Simulation summary

GaAs, doped with 10^18.5 cm⁻³ Zn, grown at 400 °C with anion share 1 by r2SCAN -> base-10 logarithm of the hole concentration per cm³ 18.50, acceptor level measured from the valence-band edge 0.0222 eV, chemical potential excess over saturation -0.237 eV